According to DFT (PBEsol), the (110) face of L10 NiFe [P4/mmm, no. 123] (7.0 Å thick film) (remark: doubtful) has a near-E_F spin polarization of -64.95 %.

At the PW91 level, a (101) surface slab of MnFe (approx. thickness: 8 Å, orientation: {111} (parent cubic basis), substitution: Pt for outermost Mn) (remark: doubtful) shows a near-E_F spin polarization of -5.54 % and a maximum spin magnetic moment on a single atom of 1.659 μ_B.

At the DFT (PBE) level, the (110) face of fct iron platinum (9.5 Å thick film) (remark: doubtful) shows a near-E_F spin polarization of -50.53 %.

According to DFT (PBEsol), the (100) face of orthorhombic CoFe [Cmmm, no. 65] (5.6 Å thick film) (remark: doubtful) has a near-E_F spin polarization of -66.57 %.

According to r2SCAN+rVV10, the (11-20) face of rhombohedral CoNi [R-3m, no. 166] (6.1 Å thick film) (remark: doubtful) has a near-E_F spin polarization of -74.62 %.

At the DFT (PBEsol) level, Mo_Fe in tetragonal Ni3Fe [I4/mmm, no. 139] (sublattice concentration 1/8) shows a near-E_F spin polarization of -40.38 %.

According to optB88-vdW, hexagonal Mn3Ir2Al3 [P-6m2, no. 187] (remark: doubtful: the average over energy may be far from the value at the Fermi level itself, and can even change the other way) has a near-E_F spin polarization of -16.87 %.

At the DFT (PBEsol) level, Ni substituting for Co in Heusler TiCo2Sn [Fm-3m] (25% Ni) (remark: doubtful: the average over energy may be far from the value at the Fermi level itself, and can even change the other way) shows a near-E_F spin polarization of -13.65 %.

At the DFT (PBE) level, monoclinic MgCd2ZnCo2O6 [Cm, no. 8] shows a near-E_F spin polarization of -85.88 %, a maximum spin magnetic moment on a single atom of 2.437 μ_B and a ΔH_mix relative to MgCd2Zn3O6 (Cm) and MgCd2Co3O6 (Cm) of 6.544 meV per atom.

At the DFT (PBE) level, the (001) face of orthorhombic Ni2Cu3 [Immm, no. 71] (12.7 Å thick film) (remark: doubtful) shows a near-E_F spin polarization of -23.61 %.

At the DFT (PBEsol) level, a (110) surface slab of titanium dioxide (TiO2) (approximately 12 Å thick, with Se on the outermost O sites) (remark: doubtful) shows a near-E_F spin polarization of 23.81 %.

At the revPBE level, the (001) face of bunsenite (nickel oxide) (8.4 Å thick film) (remark: not the ground state; doubtful) shows a near-E_F spin polarization of -1.26 %.

At the DFT (PBEsol) level, the (100) surface of CeCu2SiGe [I4mm] (4.1 Å film) shows a near-E_F spin polarization of 74.72 %.

According to DFT (PBE), Al_Au in cubic CoAuCuIn [F-43m, no. 216] (x_Al = 25%) (remark: doubtful) has a near-E_F spin polarization of -27.97 % and a maximum spin magnetic moment on a single atom of 0.481 μ_B.

According to DFT (PBEsol), the (11-20) surface of CoCu [P-6m2] (4.9 Å film) (remark: doubtful) has a near-E_F spin polarization of -65.28 %.

According to r2SCAN meta-GGA, neutral Vac_C (site 2 of 4) in monoclinic Al3V3C4O4 [Pm, no. 6] (28 atoms per supercell) has a near-E_F spin polarization of 58.85 %, a total magnetic moment per cell of 6.001 μ_B and a maximum spin magnetic moment on a single atom of 1.284 μ_B.

At the DFT (PBEsol) level, N substituting for O (6-fold site) in Sr2HfRuO6 [I4/m] (16.7% N) shows a near-E_F spin polarization of 8.53 %, a total magnetic moment per cell of 2.03 μ_B and a maximum spin magnetic moment on a single atom of 0.801 μ_B.

At the DFT (PBEsol) level, monoclinic Fe2Ni2B3 [C2/c, no. 15] shows a near-E_F spin polarization of -31.92 % and a maximum spin magnetic moment on a single atom of 1.291 μ_B.

According to WC, the (100) face of tetragonal HfVO4 [P-421m, no. 113] (7.0 Å thick film) (remark: doubtful: differences from other cells or methods may come from unequal k-meshes, smearings or other settings) has a near-E_F spin polarization of 99.86 %.

According to DFT (PBE), F_N (next to 3 V and 3 Zr) in trigonal HfZrVN3 [P3m1, no. 156] (x_F = 16.7%) has a near-E_F spin polarization of 19.22 %.

At the r2SCAN meta-GGA level, cubic MnFe2Si [Fm-3m, no. 225] shows a near-E_F spin polarization of 93.87 % and a maximum spin magnetic moment on a single atom of 2.831 μ_B.

At the r2SCAN+rVV10 level, modderite (cobalt arsenide) (remark: doubtful: the average over energy may be far from the value at the Fermi level itself, and can even change the other way) shows a near-E_F spin polarization of 23.82 %.

At the DFT (PBE) level, the (110) face of C1b NiMnSb (8.3 Å thick film) (remark: doubtful: the average over energy may be far from the value at the Fermi level itself, and can even change the other way) shows a near-E_F spin polarization of 65.92 %.

According to DFT (PBEsol), Pt_Co in cubic HfCo2 [Fd-3m, no. 227] (sublattice concentration 1/16) (remark: doubtful) has a near-E_F spin polarization of -17.27 %, a total magnetic moment per cell of 5.316 μ_B and a maximum spin magnetic moment on a single atom of 0.423 μ_B.

At the DFT (PBEsol) level, the (110) face of B2 iron rhodium (12.6 Å thick film) shows a near-E_F spin polarization of -63.61 % and a maximum spin magnetic moment on a single atom of 3.198 μ_B.

According to DFT (PBE), the (100) surface of CeAsS [P4/nmm] (3.9 Å film) has a near-E_F spin polarization of 95.33 % and a maximum spin magnetic moment on a single atom of 0.655 μ_B.

At the DFT (PBE) level, Fe substituting for Ag in Ag [Fm-3m] (1 in 27) shows a near-E_F spin polarization of -26.09 %, a total magnetic moment per cell of 2.491 μ_B and a maximum spin magnetic moment on a single atom of 2.918 μ_B.

At the DFT-LDA level, vacancy-ordered double perovskite potassium hexabromoosmate shows a near-E_F spin polarization of -46.62 % and a maximum spin magnetic moment on a single atom of 1.351 μ_B.

According to DFT (PBE), the (110) face of tetragonal ScTaFeCo [P4mm, no. 99] (6.5 Å thick film) (remark: doubtful) has a near-E_F spin polarization of 8.68 %.

According to DFT (PBEsol), the (11-20) surface of CoCu3Al2 [R-3m] (3.9 Å film) (remark: doubtful) has a near-E_F spin polarization of -43.01 %.

At the DFT (PBEsol) level, the (0001) face of rhombohedral LiFe6Ge4 [R-3m, no. 166] (19.1 Å thick film) (remark: doubtful) shows a near-E_F spin polarization of -56.01 %.

At the DFT (PBEsol) level, neutral V_Fe (site 3 of 3) in hexagonal Fe7Ru [P-6m2, no. 187] (24 atoms per supercell) (remark: doubtful) shows a near-E_F spin polarization of 2.65 %, a total magnetic moment per cell of 5.857 μ_B and a maximum spin magnetic moment on a single atom of 1.250 μ_B.